DFT results

We ran DFT (PBEsol) on ZnHfN2 (I4_1/amd) and found that its energy of formation is -1.07 eV per atom.